| compound | space group | method | rigidity modulus [GPa] | elastic modulus [GPa] | expt. |
|---|---|---|---|---|---|
| promethium(III) sulfide | R-3c, rhombohedral | r2SCAN meta-GGA | 23 | 62 | - |
| Ti3Se4 | P63/m | r2SCAN meta-GGA | 41 | 99 | - |
| Fe4OF6 | C2/c, monoclinic | r2SCAN+U | 38 | 102 | - |
| SrMnF6 | R-3 | r2SCAN+U | 10 | 25 | - |
| CoBe2 | I4/mmm | r2SCAN meta-GGA | 125 | 304 | - |
| LuNiGa2 | Cmcm, orthorhombic | r2SCAN meta-GGA | 65 | 164 | - |
| Ti3V | Cmcm, orthorhombic | r2SCAN meta-GGA | 39 | 104 | - |
| ZnMnSnO4 | P4122 | r2SCAN+U | 52 | 141 | - |
| Zr4ZnGa3 | Imm2, orthorhombic | r2SCAN meta-GGA | 69 | 173 | - |
| GaAl7O12 | R-3 | r2SCAN+rVV10 | 157 | 391 | - |
| Li4Pd3 | I4/mmm, tetragonal | DFT-LDA | 31 | 80 | - |
| TiWAu | P4/nmm, tetragonal | r2SCAN meta-GGA | 87 | 228 | - |
| Zn4BeS5 | I-4m2, tetragonal | r2SCAN meta-GGA | 40 | 103 | - |
| Y2ZrN3 | P-3m1, trigonal | GGA-PBEsol | 148 | 357 | - |
| potassium tetracyanocuprate(I) | R3c, rhombohedral | r2SCAN+rVV10 | 8 | 21 | - |
| Mo6Fe6C | Fd-3m | r2SCAN meta-GGA | 117 | 299 | - |
| BiSc3Te2 | R-3m | r2SCAN+rVV10 | 39 | 99 | - |
| Pb2Ti3O8 | Cm, monoclinic | r2SCAN meta-GGA | 53 | 139 | - |
| lead metaniobate | C2/c, monoclinic | r2SCAN+rVV10 | 57 | 146 | PbNb2O6 (phase not stated): Young's modulus 35 GPa (ceramic, 298 K) |
| CeIr2Ge2 | P4/nmm, tetragonal | r2SCAN meta-GGA | 61 | 163 | - |
| Sc2CoAgSn2 | P3m1 | r2SCAN+rVV10 | 45 | 115 | - |
| Rb2SiAs2 | Ibam, orthorhombic | r2SCAN meta-GGA | 10 | 27 | - |
| claudetite II (arsenic trioxide) | P21/c, monoclinic | r2SCAN+rVV10 | 14 | 34 | As2O3 (amorphous): shear modulus 4.5 GPa, Young's modulus 11.9 GPa |
| Ac3Cu2Ge4 | C2/m, monoclinic | r2SCAN meta-GGA | 51 | 124 | - |
| V6SiC3 | P21/m | GGA-PBEsol | 123 | 316 | - |
| La3Zn4Ge4 | Immm, orthorhombic | r2SCAN meta-GGA | 54 | 133 | - |
| KNa2PS4 | P-421c, tetragonal | r2SCAN meta-GGA | 16.3 | 39.9 | - |
| RbSbS3 | P21, monoclinic | r2SCAN+rVV10 | 11 | 27 | - |
| Gd3CuO6 | Cmmm, orthorhombic | r2SCAN+U | 58 | 154 | - |
| Na2Zn2Si2O7 | Ama2, orthorhombic | r2SCAN meta-GGA | 41 | 103 | - |
| Sr3In2P4 | Pnnm, orthorhombic | r2SCAN+rVV10 | 32 | 79 | - |
| Ag2Sn2Te3 | P21/c, monoclinic | r2SCAN+rVV10 | 10 | 29 | - |